compound & case & functional & result \\
\hline
CH3C(CH3)NCCH3 adsorbed on Al-terminated Ni2Al3(10-11) & - & rev-vdW-DF2 & smallest bond length between C of the adsorbate and Al of the surface 2.03 Å; smallest bond length between N of the adsorbate and Al of the surface 1.99 Å; longest intra-adsorbate C-C bond length 1.52 Å; longest carbon-nitrogen bond length in the adsorbate 1.47 Å \\
CH$_2$CN on Al/Co-terminated CoAl(110) at an initial Al adatom coverage of 14.3 × 10¹⁴ cm⁻² & surface cell area 0.91 nm² & rev-vdW-DF2 & smallest bond length between C of the adsorbate and Al of the surface 2.15 Å; smallest bond length between N of the adsorbate and Al of the surface 1.99 Å; C–H bond length in the adsorbate 1.10 Å; intra-adsorbate C–C bond length 1.39 Å; C–N bond length in the adsorbate 1.18 Å \\
CpH adsorbed on Al/Cu-terminated η2-CuAl(001) (axes b < c < a) & - & rev-vdW-DF2 & smallest bond length between C of the adsorbate and Al of the surface 2.08 Å; longest intra-adsorbate C-C bond length 1.56 Å \\
CH3CHNCH3 adsorbed on Al/Cu-terminated θ-CuAl2(101) & - & rev-vdW-DF2 & smallest bond length between C of the adsorbate and Al of the surface 2.02 Å; smallest bond length between N of the adsorbate and Al of the surface 1.92 Å; smallest bond length between N of the adsorbate and Cu of the surface 2.07 Å; intra-adsorbate C–C bond length 1.53 Å; longest carbon-nitrogen bond length in the adsorbate 1.49 Å \\